DFT results

## Ta-Mo compound Ta<sub>3</sub>Mo<sub>4</sub> (No. 107)
rSCAN results
density of states within about 0.2 eV of the Fermi level: 0.543 states/eV per atom

## HfTi5Si4 (P4/m)
HSE03 results
density of states within about 0.2 eV of the Fermi level: 0.600 states/eV per atom

## Ba4RhAg3 (R-3m)
vdW-DF-C09 results
density of states within about 0.2 eV of the Fermi level: 0.540 states/eV per atom

## Fe-Al compound Fe<sub>4</sub>Al<sub>3</sub> (No. 139)
BLYP results
density of states within about 0.2 eV of the Fermi level: 0.641 states/eV per atom
spin polarisation near the Fermi level: -23.72 %
largest spin moment on one atom: 2.163 μB

## ScPd2Ga (Cmcm)
HSE12s results
density of states within about 0.2 eV of the Fermi level: 0.372 states/eV per atom

## Ti5Rh4Al (P4/mmm), on the lattice of Ti5Mo4Al
r²SCAN results
density of states within about 0.2 eV of the Fermi level: 1.301 states/eV per atom

## IrCuAl2 (Cmme), -2.4% uniaxial strain along [010], other dimensions held
HSE results
density of states within about 0.2 eV of the Fermi level: 0.054 states/eV per atom
energy relative to the unstrained cell: 9.023 meV/atom
uniaxial stress, positive in tension: -9.243 GPa

## Nb-Mo-Ru-Co compound NbMoRuCo (No. 216)
GGA-PBEsol results
remark: doubtful
density of states within about 0.2 eV of the Fermi level: 1.580 states/eV per atom
largest spin moment on one atom: 0.478 μB

## Cr-Fe-Pd compound CrFe<sub>2</sub>Pd (No. 225)
GGA-PBEsol results
remark: not the ground state; doubtful
density of states within about 0.2 eV of the Fermi level: 1.985 states/eV per atom
mean Fermi velocity: 1.739 10⁵ m/s
spin polarisation near the Fermi level: -30.31 %
elastic constant C11: 21.47 GPa
elastic constant C12: 190.3 GPa
elastic constant C44: 59.62 GPa

## Nb<sub>3</sub>TiB<sub>2</sub>Sn<sub>2</sub> (No. 156), in the Nb<sub>3</sub>TiC<sub>2</sub>Sn<sub>2</sub> lattice
PBEsol+SOC results
density of states within about 0.2 eV of the Fermi level: 0.471 states/eV per atom

## hafnium cobalt phosphide HfCo<sub>2</sub>P<sub>2</sub> (No. 164)
GGA-PBEsol results
density of states within about 0.2 eV of the Fermi level: 0.790 states/eV per atom

## B2 yttrium arsenide
r²SCAN results
density of states within about 0.2 eV of the Fermi level: 0.382 states/eV per atom
mean Fermi velocity: 4.091 10⁵ m/s

## Ta-Mo-Co-Pt compound TaMoCo<sub>5</sub>Pt (No. 123), in the TaMoCo<sub>5</sub>Ni lattice
r²SCAN results
density of states within about 0.2 eV of the Fermi level: 0.332 states/eV per atom
spin polarisation near the Fermi level: -44.77 %
largest spin moment on one atom: 0.543 μB

## Mn<sub>6</sub>Si<sub>3</sub>Ge (No. 160), P = 3 GPa
GGA-PBEsol results
density of states within about 0.2 eV of the Fermi level: 0.941 states/eV per atom
spin polarisation near the Fermi level: 62.59 %
largest spin moment on one atom: 0.982 μB

## Ir-Pd-Zn compound Ir<sub>2</sub>PdZn<sub>5</sub> (No. 139)
vdW-DF-C09 results
density of states within about 0.2 eV of the Fermi level: 0.267 states/eV per atom

## zirconium niobium vanadium nitride ZrNbVN<sub>3</sub> (No. 44), -1.6% (001) biaxial strain
GGA-PBEsol results
density of states within about 0.2 eV of the Fermi level: 0.515 states/eV per atom
spin polarisation near the Fermi level: 6.05 %
largest spin moment on one atom: 0.218 μB
energy relative to the unstrained cell: 7.709 meV/atom
mean in-plane stress, positive in tension: -7.909 GPa

## Pd-In compound Pd<sub>5</sub>In (No. 65), strained +2.4% in shear between [010] and [100]
vdW-DF-cx results
density of states within about 0.2 eV of the Fermi level: 0.897 states/eV per atom

## copper gallium telluride (No. 140)
r²SCAN results
density of states within about 0.2 eV of the Fermi level: 0.187 states/eV per atom

## Ti-V-Rh compound Ti<sub>2</sub>V<sub>3</sub>Rh (No. 166)
WC results
density of states within about 0.2 eV of the Fermi level: 0.665 states/eV per atom

## tungsten molybdenum vanadium carbide WMo<sub>3</sub>VC<sub>5</sub> (No. 38)
LAK results
density of states within about 0.2 eV of the Fermi level: 0.374 states/eV per atom

## full-Heusler GaCo<sub>2</sub>Zr
r²SCAN results
density of states within about 0.2 eV of the Fermi level: 0.353 states/eV per atom
mean Fermi velocity: 4.030 10⁵ m/s
spin polarisation near the Fermi level: 76.92 %
largest spin moment on one atom: 0.807 μB

## palladium selenide Pd<sub>2</sub>Se<sub>3</sub> (No. 166)
HSE results
density of states within about 0.2 eV of the Fermi level: 0.436 states/eV per atom

## V-Co compound V<sub>2</sub>Co<sub>3</sub> (No. 63)
AM05 results
density of states within about 0.2 eV of the Fermi level: 1.144 states/eV per atom

## Ba-Sr-Mg compound Ba<sub>3</sub>SrMg<sub>4</sub> (No. 123), -1.5% [001] uniaxial strain
HSE12s results
density of states within about 0.2 eV of the Fermi level: 0.720 states/eV per atom